DFT results

| crystal | symmetry | functional | result |
|---|---|---|---|
| Ba3YAs3 | P21/c | r2SCAN+rVV10 | Ba 5p electron count per atom (filled states) 6.0; DOS-weighted average of E − E_VBM over occupied Ba 5p states -12.94 eV; Y 4d electron count per atom (filled states) 2.0; As 4s electron count per atom (filled states) 1.7; DOS-weighted average of E − E_VBM over occupied As 4s states -8.78 eV; As 4p electron count per atom (filled states) 4.6 |
| C20H22CuO4 | P-1 | r2SCAN+rVV10 | calculated electronic band gap 1.9 eV |
| Ag5(AsO4)Se | P4/nmm, #129 | DFT (r2SCAN) | pressure derivative of the band gap -15.1 meV/GPa; calculated volume deformation potential of the band gap a_V 0.97 eV; calculated volume deformation potential of the minimum direct band gap -0.08 eV; bulk modulus 64.3 GPa |
| Au4GaSn | C2/m, #12 | DFT (r2SCAN) | ρλ figure of merit along the worst transport axis 13.4 ×10⁻¹⁶ Ω m² |